DFT results

Ba3In2PuO9 (P-3m1) was studied in r2SCAN shifted to the HSE06 gap, where its refractive index at long wavelengths equals 2.10, its electronic permittivity equals 4.42, its refractive index at 589 nm equals 2.19, its birefringence at long wavelengths equals 0.012, its birefringence at 589 nm equals 0.012 and its onset of direct absorption at 1 per μm equals 2.50 eV.
Within r2SCAN+U shifted to the HSE06 gap, Co₂ScSbO₆ (R3) is found to have a refractive index at long wavelengths of 2.02, an electronic permittivity of 4.08, a refractive index at 589 nm of 2.07, a birefringence at long wavelengths of 0.045, a birefringence at 589 nm of 0.050 and a Abbe number of 31.
Within r2SCAN shifted to the HSE06 gap, HgRh(SO₄)₂ (P-1) is found to have a refractive index at long wavelengths of 2.11, an electronic permittivity of 4.45, a refractive index at 589 nm of 2.18, a birefringence at long wavelengths of 0.183, a birefringence at 589 nm of 0.621 and an onset of direct absorption at 1 per μm of 1.61 eV.
Within r2SCAN shifted to the HSE06 gap, WFeSn (F-43m) is found to have a refractive index at long wavelengths of 4.90, an electronic permittivity of 24.0, a refractive index at 589 nm of 9.25, an onset of direct absorption at 1 per μm of 1.71 eV, a calculated onset above band gap of 0.83 eV and an onset of direct absorption at 10 per μm of 1.97 eV.
C13H14N6O2 (P-1) was studied in r2SCAN+rVV10 shifted to the HSE06 gap, where its refractive index at long wavelengths equals 1.74, its electronic permittivity equals 3.04, its refractive index at 589 nm equals 1.78, its birefringence at long wavelengths equals 0.215, its birefringence at 589 nm equals 0.244 and its Abbe number equals 24.
Within r2SCAN+rVV10 shifted to the HSE06 gap, Ca₂YAgSe₄ (P2/m) is found to have a refractive index at long wavelengths of 2.48, an electronic permittivity of 6.13, a refractive index at 589 nm of 2.65, a birefringence at long wavelengths of 0.045, a birefringence at 589 nm of 0.060 and an onset of direct absorption at 1 per μm of 2.85 eV.
Within r2SCAN+U+rVV10 shifted to the HSE06 gap, Al₂CrCl₈ (Pca2₁) is found to have a refractive index at long wavelengths of 1.67, an electronic permittivity of 2.77, a refractive index at 589 nm of 1.68, a birefringence at long wavelengths of 0.027, a birefringence at 589 nm of 0.029 and a Abbe number of 51.
Rb4GeSe4 (P42/nmc) was studied in r2SCAN+rVV10 shifted to the HSE06 gap, where its refractive index at long wavelengths equals 1.98, its electronic permittivity equals 3.93, its refractive index at 589 nm equals 2.08, its birefringence at long wavelengths equals 0.020, its birefringence at 589 nm equals 0.023 and its Abbe number equals 12.
Within r2SCAN+rVV10 shifted to the HSE06 gap, CsHg₂VBr₈ (P-1) is found to have a refractive index at long wavelengths of 1.96, an electronic permittivity of 3.84, a refractive index at 589 nm of 2.03, a birefringence at long wavelengths of 0.165, a birefringence at 589 nm of 0.194 and an onset of direct absorption at 1 per μm of 3.30 eV.
MnP₄O₁₁ (P2₁/c) was studied in r2SCAN+U shifted to the HSE06 gap, where its refractive index at long wavelengths equals 1.55, its electronic permittivity equals 2.41, its refractive index at 589 nm equals 1.57, its birefringence at long wavelengths equals 0.025, its birefringence at 589 nm equals 0.026 and its Abbe number equals 73.
Within r2SCAN shifted to the HSE06 gap, BaCuO₂Br (Cmcm) is found to have a refractive index at long wavelengths of 1.94, an electronic permittivity of 3.78, a refractive index at 589 nm of 2.03, a birefringence at long wavelengths of 0.380, a birefringence at 589 nm of 0.483 and a Abbe number of 12.
Fr2RbTaPo4 (I-42m) was studied in r2SCAN+rVV10 shifted to the HSE06 gap, where its refractive index at long wavelengths equals 2.40, its electronic permittivity equals 5.74, its refractive index at 589 nm equals 2.90, its birefringence at long wavelengths equals 0.027, its birefringence at 589 nm equals 0.009 and its onset of direct absorption at 1 per μm equals 1.85 eV.